We ran r2SCAN on Ta8ZrS [P4/nmm, #129] and found that its mean surface energy of the equilibrium shape is 0.36 J/m², its share of the equilibrium shape on its main form of face is 89 %, its flatness of the equilibrium shape is 15.51, its elongation of the equilibrium shape is 1 and its sphericity of the equilibrium shape is 0.35.

When tetragonal TlInTe2 [I4/mcm] is calculated with r2SCAN, the shear modulus is 13 GPa and the Young's modulus is 33 GPa.

We ran r2SCAN+U on Al4Cu3GdO12 [Im-3, #204] and found that its density is 5.94 g/cm³ and its energy above competing phases is 14 meV/atom.

We ran HSE06 on HgBaK2Te2 [P-3m1, #164] and found that its calculated least direct gap is 1.81 eV.

We ran HSE06 on Ga2Al5IrO12 [P-1] and found that its volume is 9.9 Å³/atom.

We ran r2SCAN+U on Ti3O4 [P1, #1] and found that its volume is 10.9 Å³/atom.

When Ga4Fe10Te3 [P63/m, #176] is calculated with r2SCAN, with faces that a learned potential relaxed and DFT didn't, the formation energy of a 5 nm particle, from slabs that a learned potential relaxed and DFT didn't is 0.097 eV per atom.

When Ga18La12Cs5Ge10 [Pmm2, #25] is calculated with r2SCAN+rVV10 (remark: the magnetic order is undecided), the largest atomic moment is 0.06 μB, the magnetisation is 0.01 T and the size of the spin polarisation at Fermi level is 8 %.